DFT results

crystal & symmetry & method & shear modulus G [GPa] & Young's modulus of elasticity [GPa] \\
\hline
AgVTeO6 & P-31c & r²SCAN+U & 28 & 75 \\